Computed values

At the r2SCAN level, Li<sub>2</sub>MgCl<sub>4</sub> (Fd-3m) shows a net magnetic moment μ of 0.0 μB/atom. According to r2SCAN+rVV10, NaSn<sub>2</sub>O<sub>3</sub>(OH)<sub>3</sub> (Cm) has a net magnetic moment μ of 0.0 μB/atom. According to HSE06, Sr4Ti3O10 (I4/mmm) has a net magnetic moment μ of 0.0 μB/atom. According to r2SCAN, CsCuAl<sub>2</sub>Se<sub>4</sub> (Ima2) has a net magnetic moment μ of 0.0 μB/atom. At the r2SCAN level, CsTi<sub>9</sub>B<sub>12</sub>Sb<sub>6</sub> (P-31m) shows a net magnetic moment μ of 0.0 μB/atom. According to HSE06, indium monobromide (Fm-3m) has a net magnetic moment μ of 0.0 μB/atom. At the r2SCAN+rVV10 level, Ba<sub>2</sub>Pa<sub>2</sub>Hf<sub>2</sub>SbN<sub>6</sub> (I4/mmm) (remark: the magnetic order is undecided) shows a net magnetic moment μ of 0.1 μB/atom. According to r2SCAN, Hf<sub>3</sub>CoPt<sub>2</sub>SnSb<sub>2</sub> (Imm2) has a net magnetic moment μ of 0.0 μB/atom.